First-principles data

Mn4NiC2As (space group P-6m2) by r²SCAN+rVV10 => formation enthalpy -0.06 eV atom⁻¹
tetragonal MoBaO4, +1.5% uniaxial deformation along [100] by r²SCAN => calculated direct gap E_g,dir 4.434 eV; vs lab value: unstrained MoBaO4 (scheelite, I41/a): optical gap = 4.47 eV (powder, ball-milled 30 min at 850 rpm, crystallite size 27 nm, UV-Vis absorption)
rhombohedral GaTi2C (space group #160), -2% uniaxial deformation along [1-100] by SevenNet-0 (machine-learned potential) => volume per atom 13.7 Å^3/atom
monoclinic ordered Ag2CdSi0.5Ge0.5S4 (space group #6), +2% equibiaxial strain in (001) by GGA-PBEsol => directional harmonic mean hole mass ⟨1/m_h*⟩⁻¹ 0.400 m0, energy difference ΔE with respect to the unstrained lattice 4.272 meV atom⁻¹, mean in-plane stress (negative in compression) 1.629 GPa